Formula, Space group, System, Functional, Length of lattice vector a [Å], c-axis length [Å], Volumetric mass density [g/cm3], ⟨dNN⟩ [Å], Shortest Ti nearest-neighbour distance [Å], Distance from Ti to its farthest first-shell neighbor [Å]
Ti3Ru2Cu, P4/mmm, "ε_[001] = +1.6%, uniaxial", r²SCAN, 3.054, 9.345, 7.800, 2.654, 2.646, 2.674